Task: estimate the mBEEF result for magnesium incorporated on the calcium sublattice (Mg_Ca) in Bi2 Ca1 In2 (#194) (1 in 6) (remark: doubtful: it includes the strain energy of another functional's geometry).
Answer: substitutional energy 1.8 eV